Computed values

Compound	Symmetry	Case	Method	Remark	Defect formation energy [eV]
GeSi5C6	P3m1	neutral H interstitial, 48-atom cell, from the pure elements	DFT (PBE)	-	2.61
ordered In1.5Al0.5O3	R3, #146	neutral Al interstitial, 40-atom supercell, elemental reference states	DFT-LDA	doubtful: it includes the strain energy of another functional's geometry	-0.05
CdZn5S3Se3	P3m1, #156	neutral Zn vacancy (site 3 of 5), 36-atom supercell, elemental reference states	DFT (PBEsol)	doubtful	3.82
Pb3CdSSe3	R3m, #160	neutral antisite Pb on the Cd sublattice, 32-atom supercell, elemental reference states	DFT (PBEsol)	-	0.01
sinoite (disilicon dinitride oxide)	-	neutral Si interstitial, 30-atom supercell, elemental reference states	r2SCAN meta-GGA	doubtful: it includes the strain energy of another functional's geometry	5.86
ordered Hf0.75Zr0.25O2	I-42m, #121	neutral Hf vacancy (site 2 of 2), 48-atom supercell, elemental reference states	DFT (PBE)	-	16.02
wurtzite aluminum phosphide	-	neutral P vacancy, supercell size: 36 atoms, chemical potential limit: P-rich	DFT-LDA	doubtful: it includes the strain energy of another functional's geometry	4.15
Ta3NbC4	P4/mmm	neutral Ta vacancy (site 2 of 2), 32-atom cell, from the pure elements	PET-OMAD-S (machine-learned potential)	-	4.34
MoSSe	P-6m2, #187	neutral antisite Se on the S sublattice, 24-atom supercell, elemental reference states	PET-OMat-S (machine-learned potential)	doubtful: it includes the strain energy of another functional's geometry	0.38
rhombohedral chromium(III) chloride	-	neutral Cl vacancy, supercell size: 32 atoms, chemical potential limit: Cl-rich	DFT-LDA	doubtful: it includes the strain energy of another functional's geometry	3.01
ordered Mg0.2Cd0.4Zn0.4Te	Cm, #8	neutral Zn vacancy (site 1 of 2), 30-atom supercell, elemental reference states	DFT-LDA	doubtful: it includes the strain energy of another functional's geometry	2.54
ordered Zr0.75Ti0.25O2	I-42m, #121	neutral O vacancy (3-fold site), 24-atom supercell, elemental reference states	SevenNet-l3i5 (machine-learned potential)	-	5.82
ordered CdTe0.25Se0.75	P-43m, #215	neutral Se vacancy, 32-atom supercell, elemental reference states	SevenNet-0+D3(BJ) (machine-learned potential)	-	2.51
zinc-blende ZnO	-	neutral Zn interstitial, supercell size: 32 atoms, chemical potential limit: Zn-rich	PET-OMat-S (machine-learned potential)	-	3.70
ordered InSe0.5S0.5	Pmn2_1, #31	neutral In vacancy (next to 1 In and 3 Se), 32-atom supercell, elemental reference states	r2SCAN+D3(BJ)	doubtful: it includes the strain energy of another functional's geometry	3.18
Si4Ge3Sn	P3m1	neutral Si vacancy (next to 1 Ge and 3 Sn), 32-atom cell, from the pure elements	r2SCAN meta-GGA	-	1.21
ordered Ge1.5Si1.5N4	R3, #146	neutral Ge vacancy, 28-atom supercell, elemental reference states	TPSS	doubtful: it includes the strain energy of another functional's geometry	7.70
Bi3Sb3Se4Te5	P1	neutral Se interstitial, 30-atom cell, from the pure elements	PBE+D3(BJ)	-	0.87
ordered Sn0.25Ge0.5Si0.25O2	Cmm2, #35	neutral O vacancy (next to 1 Ge, 1 Si and 1 Sn), 24-atom supercell, elemental reference states	DFT-LDA	doubtful: it includes the strain energy of another functional's geometry	4.24
In2GeSiO7	Cm, #8	neutral Li interstitial defect, 33-atom supercell, elemental reference states	DFT (PBEsol)	-	-0.68
Hg6SeTe5	P3m1, #156	neutral Hg vacancy (site 2 of 6), 36-atom supercell, elemental reference states	DFT (PBEsol)	-	1.44
Hf2Se3Te	P21/m	neutral Se vacancy (site 1 of 3), 24-atom cell, from the pure elements	SevenNet-0+D3(BJ) (machine-learned potential)	-	3.29
Nb3SnS8	Imm2, #44	neutral Nb vacancy (site 2 of 2), 24-atom supercell, elemental reference states	DFT (PBE)	doubtful: it includes the strain energy of another functional's geometry	3.14
ordered In0.25Ga0.75Te0.25Se0.75	P3m1, #156	neutral antisite Ga on the In sublattice, (0001) biaxial strain ε = -0.75% (indexed on the ordered crystal's axes), 32 atoms per cell, elemental reference states	DFT (PBE)	doubtful: it includes the strain energy of another functional's geometry	-0.30